Q: What does HSE06 give for the point defect P_O in cubic LaOH in F-43m (sublattice concentration 1/8)?
A: The calculated widest gap near the Fermi level is 2.693 eV, the calculated gap between filled and empty levels is 0.000 eV, the net spin moment of the cell is 1 μB and the largest spin moment on one atom is 0.449 μB.

Q: What does GGA-PBEsol give for the point defect S_O in rhombohedral Li8TaO6 in R-3 (dopant: S, 16.7%)?
A: The density of states within about 0.4 eV of the Fermi level is 0.310 states/eV per atom.

Task: estimate the EV93 result for orthorhombic Cr4N in Fdd2.
Answer: density of states within about 0.2 eV of the Fermi level 1.065 states/eV per atom

Q: What does HSE06 give for the point defect Cl_B in cubic Hf2Ru6B in Fm-3m (sublattice concentration 1/4)?
A: The density of states within about 0.4 eV of the Fermi level is 0.550 states/eV per atom.

Task: estimate the HSE06 result for cubic Lu4NO3 in Pm-3m.
Answer: volume 12.9 Å³/atom

Task: estimate the HSE06 result for the (100) face of tetragonal FeCoPtNi in I-4m2 (7.3 Å thick film) (remark: doubtful: it includes the strain energy of another functional's geometry).
Answer: surface energy 1.89 J/m2

Q: What does HISS give for the point defect P_C (site 1 of 4) in tetragonal ordered Hf0.875Ti0.125C in P4/mmm (sublattice concentration 1/16)?
A: The density of states within about 0.4 eV of the Fermi level is 0.095 states/eV per atom.

Q: What does MS1 give for the point defect P_Te (next to 3 Hf) in trigonal Hf2TaSe4Te2 in P3m1 (sublattice concentration 1/8)?
A: The density of states within about 0.4 eV of the Fermi level is 0.319 states/eV per atom.

Q: What does HSE06 give for the (100) face of tetragonal Co4Ni5 in I4/mmm (11.0 Å thick film)?
A: The density of states within about 0.2 eV of the Fermi level is 0.222 states/eV per atom, the spin polarisation near the Fermi level is 0.46 % and the largest spin moment on one atom is 2.251 μB.

Task: estimate the GGA-PBEsol result for the (001) surface of CaPt4Ge2 in P42/mnm (3.9 Å film).
Answer: work function 4.23 eV

Q: What does r²SCAN give for tetragonal SrRhGa in P4/nmm?
A: The volume is 23.9 Å³/atom.

Task: estimate the r²SCAN+SOC result for Ti2MoAl5 in P4/mmm.
Answer: density of states within about 0.4 eV of the Fermi level 0.609 states/eV per atom

Task: estimate the r²SCAN result for the (100) face of tetragonal Sc2MoGa5 in I4mm (15.3 Å thick film).
Answer: work function 4.43 eV

Task: estimate the GGA-PBEsol result for a (10-11) thin film of BaGa3 (approximately 7 Å thick).
Answer: lattice constant a 7.188 Å, lattice constant b 15.32 Å, mean distance to the nearest neighbour 2.838 Å and height between the outermost atoms 6.110 Å

Q: What does LDA give for the point defect H_i^0 in hexagonal neptunium diboride (NpB2) in P6/mmm (24-site supercell) (remark: doubtful: the cells may differ in a second way, such as a distortion that only some of them made, so their differences needn't come from the stated change)?
A: The density of states within about 0.4 eV of the Fermi level is 0.951 states/eV per atom, the net spin moment of the cell is 0.000 μB and the largest spin moment on one atom is 0.000 μB.

Q: What does HSE06+D3 give for a free-standing 2D crystal of orthorhombic CaO4Cl2 in Ccce (1L nanosheet)?
A: The calculated smallest direct gap is 4.963 eV.